Calculated properties

Within DFT-HSE06, AlBiO4 in Cmmm is found to have a mean atomic volume of 11.1 Å³/atom.
W3Te4 in P63/m (-3% uniaxial strain along [1-100]) was studied in DFT-r2SCAN (remark: without LO-TO splitting), where its top zone-centre optical mode equals 209 1/cm.
monoclinic BiAl2SbTe4 in #10 (at 3 GPa) was studied in DFT-r2SCAN, where its mean atomic volume equals 26.7 Å³/atom.
Within SCAN, rhombohedral Ca2AsPS6 in #146 is found to have a direction-averaged hole mass mh (harmonic mean) of 1.653 m₀.
Within DFT-r2SCAN, Zr2N2Te in P63/mmc (+2% biaxial strain in the (0001) plane, other dimensions held) is found to have a DOS within ~0.2 eV of EF of 0.087 states/eV per atom, an elastic strain energy of 13.73 meV/atom and an average in-plane normal stress (+ tensile, − compressive) of 6.210 GPa.
Within PET-OMAD-S (machine-learned potential), PdInSn in F-43m is found to have a mean atomic volume of 21.7 Å³/atom.
Within DFT-HSE06, tetragonal MgSe in #136 is found to have a calculated VBM–CBM gap of 3.60 eV. Experiment gives MgSe (zinc blende, F-43m) a band gap of 4.05 eV (300 K).
cubic Mo2Nb in #227 was studied in DFT-HSE06 (remark: doubtful: it includes the strain energy of another functional's geometry), where its E_f equals 0.10 eV per atom.
GaAl3PAs3 in Amm2 (+3% biaxial strain in the (001) plane) was studied in DFT-PBEsol, where its calculated smallest valence-to-conduction band gap at the same k-point equals 0.758 eV.
Within DFT-r2SCAN, tetragonal Pt2BaAs in #122 is found to have an E_f of -0.90 eV per atom.
Within r2SCAN+D3(BJ), monoclinic Sb4S2Te3Se in #6 is found to have a direction-averaged hole mass mh (harmonic mean) of 0.203 m₀, a maximum zone-centre phonon frequency ω_max of the modelled cell of 216.3 1/cm and an enthalpy of mixing ΔH_mix from the R-3m end members Sb2STe2 and Sb2SSe2 of 2.248 meV/atom.
Within PET-OMat-S (machine-learned potential), Sc4TiVPt6 in C2/m is found to have a lowest zone-center optical phonon frequency (negative if imaginary) of -41.81 1/cm.
Within DFT-r2SCAN, orthorhombic Ga2TiHfSb2 in #74 is found to have an E_f of -0.34 eV per atom.
Within DFT-PBEsol, BaCdSn in P63mc is found to have a DOS within ~0.2 eV of EF of 0.071 states/eV per atom, a GH of 23.54 GPa, a Hill-averaged Young's modulus of 57.85 GPa, an elastic stiffness coefficient c11 of 81.30 GPa, an elastic stiffness coefficient c12 of 29.51 GPa and an elastic stiffness coefficient c13 of 26.78 GPa.
Within DFT (LDA), tetragonal Pd2Ti in #139 (+3% uniaxial strain along [100]) is found to have a DOS within ~0.2 eV of EF of 0.556 states/eV per atom, a mean magnitude of the group velocity on the Fermi surface of 3.715 10⁵ m/s and a stress along the uniaxial loading direction (positive for tension) of -2.723 GPa.
Within PET-MAD-S 1.6 (machine-learned potential), trigonal Al3InN4 in #156 (+1% uniaxial strain along [0001]) is found to have an elastic strain energy of 1.156 meV/atom and a stress along the uniaxial loading direction (positive for tension) of 3.177 GPa.